Calculated properties

Crystal & Case & Theory & Remark & Lower bound on the uptake rate on Mo(110) relative to that on SiOCH at 150 °C, as log10 & Upper limit of log10 of the uptake rate on Mo(110) over that on SiOCH at 150 °C \\
\hline
pristine Mo(110) against a methylated amorphous SiO2 model of SiOCH bearing 2.8 Si-CH3 and 1.4 OH groups per nm² & initial uptake of bis(ethylcyclopentadienyl)ruthenium after the inhibitor pyridine (100 Pa; a full layer wherever it stays), gas-phase precursor at a pressure of 10 Pa & transition-state theory on optB88-vdW//r2SCAN+rVV10 (no better than guessing on published processes) & r2SCAN+rVV10 missed its lab check on sticking probabilities; first steps on ideal surfaces, not a film's selectivity; one patch of a glass that a learned potential made; the limits are for a further step that takes 1 s or no time; the slab may have a lower form; this approach missed its lab check on selectivity; uptake on Mo(110) may be too high; uptake on SiOCH may be too high & -1.8 & 1.9 \\